| crystal | system | method | remark | result |
|---|---|---|---|---|
| amorphous Si3N4 with surface densities of 4.3 NH2 and 4.3 NH per nm² | reaction Mo(CO)6 → Mo(CO)5* + CO at a full inhibitor layer of acetylacetone (enol) (bound by Hacac + NH2* → C5H7O2* + NH3; 3.4 per nm²), 1.16 nm² cell, gas at 10 Pa | transition-state theory on r²SCAN+rVV10 | not checked against measurements; from a constrained structure, not a true saddle; its edge-sharing tetrahedra may be unusually reactive; one patch of a glass that a learned potential made; the final products' energy is unknown; the slab has a lower form; with estimated vibrations | lg(r_net / s⁻¹) per site, competing pathways excluded, T = 150 °C -65.9; lg(r_net / s⁻¹) per site, competing pathways excluded, T = 250 °C -53.4; lg(r_net / s⁻¹) per site, competing pathways excluded, T = 350 °C -44.9 |
| methylated amorphous SiO2 as a model for SiOCH, with 2.8 Si–CH3 nm⁻² and 1.4 OH nm⁻² | reaction [C4H10O3P]* + Ru(chd)(CO)3 → [C4H10O3P]Ru(chd)(CO)2* + CO (Ru(chd)(CO)3 = tricarbonyl(1,3-cyclohexadiene)ruthenium) at a full inhibitor layer of butylphosphonic acid (bound by BuPO3H2 + OH* → PC4H10O3* + H2O; 0.7 per nm²), 1.45 nm² cell, gas at 10 Pa | transition-state theory on rev-vdW-DF2//r²SCAN+rVV10 | not checked against measurements; an unconfirmed saddle; one patch of a glass that a learned potential made; the slab may have a lower form; with estimated vibrations | lg(r_net / s⁻¹) per site, competing pathways excluded, T = 150 °C -25.6; lg(r_net / s⁻¹) per site, competing pathways excluded, T = 250 °C -21.2; lg(r_net / s⁻¹) per site, competing pathways excluded, T = 350 °C -18.2 |
| amorphous Al2O3 with 7.2 OH/nm² | reaction [C4H12NSi]* + Mo(CO)6 → [C4H12NSi]Mo(CO)5* + CO at a full inhibitor layer of bis(dimethylamino)dimethylsilane (bound by SiMe2(NMe2)2 + H* → SiC4H12N* + C2H7N; 1.8 per nm²), 1.11 nm² cell, gas at 10 Pa | transition-state theory on optB88-vdW//r²SCAN+rVV10 | not checked against measurements; an unconfirmed saddle; one patch of a glass that a learned potential made; the slab has a lower form; with estimated vibrations | lg(r_net / s⁻¹) per site, competing pathways excluded, T = 150 °C -16.0; lg(r_net / s⁻¹) per site, competing pathways excluded, T = 250 °C -13.2; lg(r_net / s⁻¹) per site, competing pathways excluded, T = 350 °C -11.2 |
| amorphous HfO2 with 6.7 OH/nm² | reaction O-H* + Hf(MeCp)2Me(OMe) → O-Hf(MeCp)2(OMe)* + CH4 (Hf(MeCp)2Me(OMe) = methoxo(methyl)bis(methylcyclopentadienyl)hafnium) at a full inhibitor layer of butylphosphonic acid (bound by BuPO3H2 + OH* → PC4H10O3* + H2O; 3.3 per nm²), 1.19 nm² cell, gas at 10 Pa | transition-state theory on rev-vdW-DF2//r²SCAN+rVV10 | not checked against measurements; a spectator ligand has slipped on or left its metal; an unconfirmed saddle; one patch of a glass that a learned potential made; the separated products may be too high; with estimated vibrations | lg(r_net / s⁻¹) per site, competing pathways excluded, T = 150 °C -26.3; lg(r_net / s⁻¹) per site, competing pathways excluded, T = 250 °C -22.2; lg(r_net / s⁻¹) per site, competing pathways excluded, T = 350 °C -19.4 |
| clean ruthenium (0001) surface | reaction [C4H9S]* + Hf(NMe2)4 → NMe2* + [C4H9S]Hf(NMe2)3 (Hf(NMe2)4 = tetrakis(dimethylamido)hafnium) at a full inhibitor layer of butanethiol (bound by BuSH → C4H9S* + ½ H2; 5.7 per nm²), less one molecule per cell,, 1.57 nm² cell, gas at 10 Pa | transition-state theory on r²SCAN+rVV10 | not checked against measurements; from a constrained structure, not a true saddle; the final products' energy is unknown; with estimated vibrations | lg(r_net / s⁻¹) per site, competing pathways excluded, T = 150 °C -49.8; lg(r_net / s⁻¹) per site, competing pathways excluded, T = 250 °C -41.5; lg(r_net / s⁻¹) per site, competing pathways excluded, T = 350 °C -35.9 |
| amorphous TiO2 with 4.1 OH/nm² | reaction O-H* + HfCl4 → O-HfCl3* + HCl at a full inhibitor layer of bis(dimethylamino)dimethylsilane (bound by SiMe2(NMe2)2 + H* → SiC4H12N* + C2H7N; 2.0 per nm²), 1.46 nm² cell, gas at 10 Pa | transition-state theory on r²SCAN+rVV10 | not checked against measurements; from a constrained structure, not a true saddle; one patch of a glass that a learned potential made; the products lie above the transition state; the separated products may be too high; with estimated vibrations | lg(r_net / s⁻¹) per site, competing pathways excluded, T = 150 °C 3.1; lg(r_net / s⁻¹) per site, competing pathways excluded, T = 250 °C 3.8; lg(r_net / s⁻¹) per site, competing pathways excluded, T = 350 °C 3.6 |
| bare W(110) | reaction [C5H4N]* + HfCp(NMe2)3 → NMe2* + [C5H4N]Hf(C5H5)(NMe2)2* (HfCp(NMe2)3 = (cyclopentadienyl)tris(dimethylamido)hafnium) at a full inhibitor layer of pyridine (bound by pyridine → C5H4N* + ½ H2; 4.7 per nm²), less one molecule per cell,, 1.48 nm² cell, gas at 10 Pa | transition-state theory on r²SCAN+rVV10 | not checked against measurements; a structure isn't fully relaxed; from a constrained structure, not a true saddle; the final products' energy is unknown; with estimated vibrations | lg(r_net / s⁻¹) per site, competing pathways excluded, T = 150 °C -22.4; lg(r_net / s⁻¹) per site, competing pathways excluded, T = 250 °C -19.5; lg(r_net / s⁻¹) per site, competing pathways excluded, T = 350 °C -17.5 |
| bare Si0.5Ge0.5(100) in the p(2×2) buckled-dimer reconstruction | reaction PCl3 → PCl2* + Cl*, 1.22 nm² cell, gas at 10 Pa | transition-state theory on rev-vdW-DF2//r²SCAN+rVV10 | this method missed its lab check on sticking probabilities; an upper limit; no saddle was found; one random arrangement of the alloy | lg(r_net / s⁻¹) per site, competing pathways excluded, T = 150 °C 4.3; lg(r_net / s⁻¹) per site, competing pathways excluded, T = 250 °C 4.3; lg(r_net / s⁻¹) per site, competing pathways excluded, T = 350 °C 4.3; lg(r_net / s⁻¹) per site, competing pathways excluded, T = 450 °C 4.1 |
| bare Cu(111) | reaction [C2H3O2]* + AlMe2(OiPr) → Me* + [C2H3O2]AlMe(OiPr)* (AlMe2(OiPr) = isopropoxodimethylaluminium) at a full inhibitor layer of acetic acid (bound by AcOH → C2H3O2* + ½ H2; 6.7 per nm²), less one molecule per cell,, 1.48 nm² cell, gas at 10 Pa | transition-state theory on r²SCAN+rVV10 | not checked against measurements; the product can fall back, so it assumes a further step that takes 1 s; with estimated vibrations | lg(r_net / s⁻¹) per site, competing pathways excluded, T = 150 °C 4.3; lg(r_net / s⁻¹) per site, competing pathways excluded, T = 250 °C 4.3; lg(r_net / s⁻¹) per site, competing pathways excluded, T = 350 °C 3.2 |
| hydroxylated m-ZrO2(-111), bridging OH coverage 4.5 nm⁻² | reaction O-H* + HfCl4 → O-HfCl3* + HCl at a full inhibitor layer of ethanol (bound by EtOH + OH* → C2H5O* + H2O; 4.5 per nm²), less one molecule per cell,, 1.33 nm² cell, gas at 10 Pa | transition-state theory on HSE06-D3(BJ)//r²SCAN+rVV10 | not checked against measurements; from a constrained structure, not a true saddle; the true top may be higher; with estimated vibrations | lg(r_net / s⁻¹) per site, competing pathways excluded, T = 150 °C 4.1; lg(r_net / s⁻¹) per site, competing pathways excluded, T = 250 °C 4.1; lg(r_net / s⁻¹) per site, competing pathways excluded, T = 350 °C 4.1 |
| clean molybdenum (110) surface | reaction MoO2Cl2 → MoO2Cl* + Cl* at a full inhibitor layer of pyrrole (bound by pyrrole → C4H4N* + ½ H2; 4.6 per nm²), 1.54 nm² cell, gas at 10 Pa | transition-state theory on r²SCAN+rVV10 | not checked against measurements; from a constrained structure, not a true saddle; other bonds change too; the adsorbed precursor is ionized, so this holds only at about one per cell; the inhibitors move aside, over an unknown barrier; the product can fall back, so it assumes a further step that takes 1 s; the top may be a constrained point on the way into the layer; with estimated vibrations | lg(r_net / s⁻¹) per site, competing pathways excluded, T = 250 °C -1.9; lg(r_net / s⁻¹) per site, competing pathways excluded, T = 400 °C -4.7; lg(r_net / s⁻¹) per site, competing pathways excluded, T = 550 °C -6.4 |
| TiN (100), bare | reaction C6H18NSi2* + H2 → SiMe3(NHSiMe3) + H* at a full inhibitor layer of hexamethyldisilazane (bound by SiMe3(NHSiMe3) → Si2C6H18N* + ½ H2; 1.7 per nm²), 1.78 nm² cell, gas at 10 Pa | transition-state theory on rev-vdW-DF2//r²SCAN+rVV10 | r2SCAN+rVV10 missed its lab check on layers' densities and losses | lg(r_net / s⁻¹) per site, competing pathways excluded, T = 150 °C -3.8; lg(r_net / s⁻¹) per site, competing pathways excluded, T = 250 °C -1.3; lg(r_net / s⁻¹) per site, competing pathways excluded, T = 350 °C -0.5; lg(r_net / s⁻¹) per site, competing pathways excluded, T = 450 °C 0.0 |